1. W2SSe3, 2D form, +3% in-plane uniaxial strain perpendicular to the shortest lattice vector: Stillinger-Weber (force field) strain energy E_s 10.36 meV/atom, in-plane uniaxial stress (+ tensile, − compressive) 3.575 N/m
2. Ba2SnTiO6 (space group P4mm), shear strain of +4.5% between the [001] and [100] directions: PBEsol strain energy E_s 8.452 meV/atom, shearing stress (τ) 4.489 GPa
3. Ruddlesden-Popper Sr2TiO4 (space group I4/mmm), -1.5% biaxial strain in the (100) plane: r2SCAN strain energy E_s 5.914 meV/atom, direction-averaged in-plane stress σ_ip (positive for tension) -4.792 GPa
4. ScGaO3 (space group Cm), -0.8% biaxial strain in the (010) plane: r2SCAN strain energy E_s 1.568 meV/atom, direction-averaged in-plane stress σ_ip (positive for tension) -2.824 GPa
5. ZrSn3S6Te2 (space group Cm), +3.6% biaxial (001) strain at constant perpendicular cell length: PBE (remark: doubtful) strain energy E_s 10.30 meV/atom
6. Cd2Zn3S5 (space group R3m), +2.4% biaxial strain in the (0001) plane: Stillinger-Weber (force field) strain energy E_s 11.91 meV/atom, direction-averaged in-plane stress σ_ip (positive for tension) 3.587 GPa
7. GeS (space group R3m), -4.5% biaxial strain in the (0001) plane: optB86b-vdW strain energy E_s 26.31 meV/atom, direction-averaged in-plane stress σ_ip (positive for tension) -3.603 GPa
8. ZnSnN2 (space group P-6m2), [1-100] axis strained by +2%, remaining dimensions unchanged: PBEsol strain energy E_s 3.411 meV/atom, σ (uniaxial, tension positive) 4.327 GPa
9. HfZrO4 (space group Pmmn), +3% [010] uniaxial strain: BLYP strain energy E_s 5.638 meV/atom, σ (uniaxial, tension positive) 5.188 GPa
10. WCSe, sheet, +3% biaxial strain in its plane: PBEsol strain energy E_s 20.43 meV/atom, mean normal membrane stress (tension positive) 3.879 N/m
11. SnSi3Ge4 (space group Amm2), ε_biax = -1.2% in the (001) plane: PBEsol strain energy E_s 2.839 meV/atom, direction-averaged in-plane stress σ_ip (positive for tension) -1.603 GPa
12. BaPbHf2O6 (space group P4/mmm), -2.4% biaxial strain in the (001) plane: PET-OMAD-S (machine-learned potential) strain energy E_s 20.66 meV/atom, direction-averaged in-plane stress σ_ip (positive for tension) -10.32 GPa
13. CdZnSnO4 (space group Pmma), ε_biax = -1.6% in the (001) plane: vdW-DF-cx strain energy E_s 3.869 meV/atom, direction-averaged in-plane stress σ_ip (positive for tension) -3.078 GPa
14. HgZn3S3Te (space group Cm), +0.75% [001] uniaxial strain: Stillinger-Weber (force field) strain energy E_s 0.327 meV/atom, σ (uniaxial, tension positive) 0.605 GPa
15. MgZnO2 (space group R-3m), [1-100] axis strained by -2.4%, remaining dimensions unchanged: rigid-ion Morse (force field) strain energy E_s 5.710 meV/atom, σ (uniaxial, tension positive) -8.428 GPa
16. KLaTi2O6 (space group I-42m), +3% biaxial (001) strain at constant perpendicular cell length: PBEsol strain energy E_s 26.29 meV/atom, direction-averaged in-plane stress σ_ip (positive for tension) 11.13 GPa